Simulation summary

Formula & Symmetry & Case & Theory & Result \\
\hline
Co$_5$Pt$_4$ & Fm-3m & - & r2SCAN & largest local moment 2.11 μB; magnetisation μ$_{0M}$ 1.08 T; magnitude of the spin polarization at the Fermi level 58 %; min(E$_{non}$-FM) − E$_{FM}$ 54 meV per magnetic atom \\
CsMoOBr$_2$F$_3$ & C2/m & - & HSE06 & calculated smallest direct gap 2.32 eV \\
MgGaAlO$_4$ & Imma & - & r2SCAN & shear modulus of elasticity 115 GPa; modulus of elasticity in tension 291 GPa \\
Zr$_2$BeB$_3$(0001) & P6/mmm & - & r2SCAN & surface energy γ 3.41 J/m2 \\
Bi$_2$Nb$_3$Te$_5$ & I-43m & temperature: 600, bands: hse06, carriers: holes, doping: 19 & strained cells' levels (r²SCAN, without spin-orbit coupling) & deformation potential constant for holes 1.6 eV \\
AcIn$_3$(110) & Pm-3m & - & PBEsol & work function φ 3.62 eV \\
Lu$_6$C$_2$O$_2$N & C2/m & - & r2SCAN & mass density 11.20 g/cm3; decomposition energy (negative if stable) 5 meV atom⁻¹; atomization energy per atom 6.54 eV/atom; total DOS at the Fermi energy 0.19 per eV per atom \\
Ac$_4$Si$_3$ & I-43d & - & r2SCAN & shear modulus of elasticity 26 GPa; modulus of elasticity in tension 66 GPa \\